Simulation summary

According to r²SCAN, Zr5TiN2 [Pmma] (no spin) has a theoretical band gap of 0.0 eV.
According to r²SCAN+rVV10, monoclinic Ni5MgAs4 [C2] has a theoretical band gap of 0.0 eV.
According to GGA-PBEsol, Sr12Co5FeGa6As6O18 [C222] has a theoretical band gap of 0.0 eV.
At the r²SCAN+U level, triclinic CrZnF4 [P-1] shows a theoretical band gap of 1.6 eV.
According to r²SCAN, monoclinic AuCuAgNaS2 [P2/c] has a theoretical band gap of 0.3 eV.
According to HSE06, orthorhombic SnCa2 has a theoretical band gap of 0.4 eV. In the lab, it shows a band gap of 0.9 eV (298 K, from conductivity slope or optical absorption edge, not stated which).
According to r²SCAN+rVV10, tetragonal MnCo3Se4 [P-42m] has a theoretical band gap of 0.0 eV.
According to HSE06, triclinic LiLuN4O12 [P1] has a theoretical band gap of 5.3 eV.
According to r²SCAN+rVV10, AgCuSF6 [P1] has a theoretical band gap of 0.1 eV.
At the r²SCAN level, calcite CaCO3 [R-3c] shows a theoretical band gap of 5.8 eV.
According to r²SCAN, tetragonal W7Ta [P4/mmm] has a theoretical band gap of 0.0 eV.
According to r²SCAN, hexagonal CaSnC2O6 [P6_3/mmc] has a theoretical band gap of 2.4 eV.